Computed values

According to LDA, a two-dimensional crystal of CoCl3 (cobalt chloride) [R-3] (3-layer-thick film) has an ionization energy of 6.59 eV.
At the HSE03 level, the (100) surface of Ti2RuNiGe2 [Pmn21] (3.8 Å film) shows a calculated band gap of 0.00 eV.